With r2SCAN+rVV10, we obtain for hexagonal CdOHBr in P63mc an electron effective mass m_n* (density of states) of 0.27 m₀, an effective density of states at the conduction band edge at 300 K of 3.6e+18 cm⁻³, an energy offset of the second conduction band from the first of 2.28 eV, a m_h* of 2.6 m₀, a hole DOS effective mass of 6.8 m₀ and an effective density of states in the valence band at 300 K of 4.4e+20 cm⁻³.

Calculations on TlCu2TaS4 in Ama2 with DFT (r2SCAN) yield an electron effective mass m_n* (density of states) of 3.3 m₀, an effective density of states at the conduction band edge at 300 K of 1.5e+20 cm⁻³, an energy offset of the second conduction band from the first of 0.00 eV, a m_h* of 1.7 m₀, a hole DOS effective mass of 2.5 m₀ and an effective density of states in the valence band at 300 K of 1e+20 cm⁻³.

Calculations on trigonal Co2KCs3Cl8 in P-3m1 with r2SCAN+U+rVV10 yield an electron effective mass m_n* (density of states) of 9.3 m₀, an effective density of states at the conduction band edge at 300 K of 7.1e+20 cm⁻³, an energy separation to the next conduction band of the same spin of 0.00 eV, a m_h* of 49 m₀, a hole DOS effective mass of 21 m₀ and an effective density of states in the valence band at 300 K of 2.4e+21 cm⁻³.

Calculations on monoclinic BaHfP2O8 in C2/m with DFT (r2SCAN) yield an electron effective mass m_n* (density of states) of 1.6 m₀, an effective density of states at the conduction band edge at 300 K of 5.2e+19 cm⁻³, an energy offset of the second conduction band from the first of 0.39 eV, a m_h* of 3.3 m₀, a hole DOS effective mass of 7.5 m₀ and an effective density of states in the valence band at 300 K of 5.1e+20 cm⁻³.

With r2SCAN+rVV10, we obtain for orthorhombic InBa2SbTe5 in Cmc21 an electron effective mass m_n* (density of states) of 0.24 m₀, an effective density of states at the conduction band edge at 300 K of 2.9e+18 cm⁻³, an energy offset of the second conduction band from the first of 0.24 eV, a m_h* of 0.49 m₀, a hole DOS effective mass of 1.1 m₀ and an effective density of states in the valence band at 300 K of 2.9e+19 cm⁻³.

Calculations on monoclinic CrMnKCl5 in C2/c with r2SCAN+U+rVV10 yield an electron effective mass m_n* (density of states) of 3.4 m₀, an effective density of states at the conduction band edge at 300 K of 1.6e+20 cm⁻³, an energy separation to the next conduction band of the same spin of 0.56 eV, a separation between the spin-up and spin-down conduction band minima of 1.86 eV, a m_h* of 15 m₀ and a hole DOS effective mass of 9.6 m₀.

With DFT (r2SCAN), we obtain for 21H-SiC in P3m1 an electron effective mass m_n* (density of states) of 0.91 m₀, an effective density of states at the conduction band edge at 300 K of 2.2e+19 cm⁻³, an energy offset of the second conduction band from the first of 0.37 eV, a m_h* of 1.7 m₀, a hole DOS effective mass of 2.0 m₀ and an effective density of states in the valence band at 300 K of 7.2e+19 cm⁻³. In the lab, SiC (4H, P63mc) shows a hole mass of 1 m_e (300 K).

With DFT (r2SCAN), we obtain for monoclinic Pu2NiO8 in C2/m an electron effective mass m_n* (density of states) of 1.3 m₀, an effective density of states at the conduction band edge at 300 K of 3.5e+19 cm⁻³, an energy separation to the next conduction band of the same spin of 0.24 eV, a separation between the spin-up and spin-down conduction band minima of 0.52 eV, a m_h* of 2.6 m₀ and a hole DOS effective mass of 1.7 m₀.

Calculations on K2NaPuBr6 in P21/c with r2SCAN+rVV10 yield an electron effective mass m_n* (density of states) of 16 m₀, an effective density of states at the conduction band edge at 300 K of 1.7e+21 cm⁻³, an energy separation to the next conduction band of the same spin of 0.00 eV, a separation between the spin-up and spin-down conduction band minima of 1.66 eV, a hole DOS effective mass of 23 m₀ and an effective density of states in the valence band at 300 K of 2.7e+21 cm⁻³.

With DFT (r2SCAN), we obtain for ZrNiIrAl in F-43m an electron effective mass m_n* (density of states) of 2.7 m₀, an effective density of states at the conduction band edge at 300 K of 1.1e+20 cm⁻³, an energy separation to the next conduction band of the same spin of 0.44 eV, a m_h* of 0.43 m₀, a hole DOS effective mass of 2.9 m₀ and an effective density of states in the valence band at 300 K of 1.2e+20 cm⁻³.

Calculations on orthorhombic Al2Ba3As4 in Pnma with r2SCAN+rVV10 yield an electron effective mass m_n* (density of states) of 1.5 m₀, an effective density of states at the conduction band edge at 300 K of 4.7e+19 cm⁻³, an energy offset of the second conduction band from the first of 0.00 eV, a m_h* of 1.3 m₀, a hole DOS effective mass of 1.5 m₀ and an effective density of states in the valence band at 300 K of 4.7e+19 cm⁻³.

Calculations on orthorhombic AlBa2SbTe5 in Cmc21 with r2SCAN+rVV10 yield an electron effective mass m_n* (density of states) of 0.65 m₀, an effective density of states at the conduction band edge at 300 K of 1.3e+19 cm⁻³, an energy offset of the second conduction band from the first of 0.00 eV, a m_h* of 0.53 m₀, a hole DOS effective mass of 0.95 m₀ and an effective density of states in the valence band at 300 K of 2.3e+19 cm⁻³.

Calculations on MgRh2IrO6 in R3 with DFT (r2SCAN) yield an electron effective mass m_n* (density of states) of 16 m₀, an effective density of states at the conduction band edge at 300 K of 1.5e+21 cm⁻³, an energy separation to the next conduction band of the same spin of 0.88 eV, a m_h* of 6.7 m₀, a hole DOS effective mass of 16 m₀ and an effective density of states in the valence band at 300 K of 1.6e+21 cm⁻³.

Calculations on triclinic CsAs2Se4 in P-1 with r2SCAN+rVV10 yield an electron effective mass m_n* (density of states) of 1.2 m₀, an effective density of states at the conduction band edge at 300 K of 3.4e+19 cm⁻³, an energy offset of the second conduction band from the first of 0.10 eV, a m_h* of 1.3 m₀, a hole DOS effective mass of 2.1 m₀ and an effective density of states in the valence band at 300 K of 7.7e+19 cm⁻³.

With DFT (r2SCAN), we obtain for M-Nb2O5 in I4/mmm an electron effective mass m_n* (density of states) of 0.58 m₀, an effective density of states at the conduction band edge at 300 K of 1.1e+19 cm⁻³, an energy offset of the second conduction band from the first of 0.30 eV, a m_h* of 13 m₀, a hole DOS effective mass of 9.3 m₀ and an effective density of states in the valence band at 300 K of 7.1e+20 cm⁻³.

With r2SCAN+rVV10, we obtain for rhombohedral PaLi3Br8 in R-3m an electron effective mass m_n* (density of states) of 26 m₀, an effective density of states at the conduction band edge at 300 K of 3.3e+21 cm⁻³, an energy offset of the second conduction band from the first of 0.21 eV, a m_h* of 3.3 m₀, a hole DOS effective mass of 11 m₀ and an effective density of states in the valence band at 300 K of 9.2e+20 cm⁻³.

Calculations on tetragonal Au2BaBr8 in I422 with r2SCAN+rVV10 yield an electron effective mass m_n* (density of states) of 1.3 m₀, an effective density of states at the conduction band edge at 300 K of 3.9e+19 cm⁻³, an energy offset of the second conduction band from the first of 0.52 eV, a m_h* of 3.1 m₀, a hole DOS effective mass of 6.2 m₀ and an effective density of states in the valence band at 300 K of 3.9e+20 cm⁻³.

With r2SCAN+rVV10, we obtain for monoclinic PaSr2Tl3S6 in C2/m an electron effective mass m_n* (density of states) of 15 m₀, an effective density of states at the conduction band edge at 300 K of 1.5e+21 cm⁻³, an energy offset of the second conduction band from the first of 0.02 eV, a m_h* of 0.69 m₀, a hole DOS effective mass of 0.74 m₀ and an effective density of states in the valence band at 300 K of 1.6e+19 cm⁻³.

Calculations on triclinic Fe3Mn2Li5O10 in P-1 with r2SCAN+U yield an electron effective mass m_n* (density of states) of 13 m₀, an effective density of states at the conduction band edge at 300 K of 1.2e+21 cm⁻³, an energy separation to the next conduction band of the same spin of 0.00 eV, a m_h* of 2.2 m₀, a hole DOS effective mass of 6.2 m₀ and an effective density of states in the valence band at 300 K of 3.9e+20 cm⁻³.

Calculations on beta-Zr2O9P2 with DFT (r2SCAN) yield an electron effective mass m_n* (density of states) of 6.9 m₀, an effective density of states at the conduction band edge at 300 K of 4.6e+20 cm⁻³, an energy offset of the second conduction band from the first of 0.00 eV, a m_h* of 3.9 m₀, a hole DOS effective mass of 5.9 m₀ and an effective density of states in the valence band at 300 K of 3.6e+20 cm⁻³.

Calculations on ZnAl2Se2S2 in C2 with DFT (r2SCAN) yield an electron effective mass m_n* (density of states) of 0.32 m₀, an effective density of states at the conduction band edge at 300 K of 4.5e+18 cm⁻³, an energy offset of the second conduction band from the first of 0.22 eV, a m_h* of 1.1 m₀, a hole DOS effective mass of 2.4 m₀ and an effective density of states in the valence band at 300 K of 9.1e+19 cm⁻³.

Calculations on TlYGeBr6 in P312 with r2SCAN+rVV10 yield an electron effective mass m_n* (density of states) of 4.3 m₀, an effective density of states at the conduction band edge at 300 K of 2.2e+20 cm⁻³, an energy offset of the second conduction band from the first of 0.08 eV, a m_h* of 1.6 m₀, a hole DOS effective mass of 1.6 m₀ and an effective density of states in the valence band at 300 K of 5e+19 cm⁻³.

With r2SCAN+rVV10, we obtain for monoclinic InRb3OS2 in C2/m an electron effective mass m_n* (density of states) of 0.37 m₀, an effective density of states at the conduction band edge at 300 K of 5.6e+18 cm⁻³, an energy offset of the second conduction band from the first of 1.86 eV, a m_h* of 5.3 m₀, a hole DOS effective mass of 5.3 m₀ and an effective density of states in the valence band at 300 K of 3.1e+20 cm⁻³.

Calculations on InAl2CrSe6 in C2/c with DFT (r2SCAN) yield an electron effective mass m_n* (density of states) of 6.0 m₀, an effective density of states at the conduction band edge at 300 K of 3.7e+20 cm⁻³, an energy separation to the next conduction band of the same spin of 0.00 eV, a m_h* of 1.7 m₀, a hole DOS effective mass of 4.1 m₀ and an effective density of states in the valence band at 300 K of 2.1e+20 cm⁻³.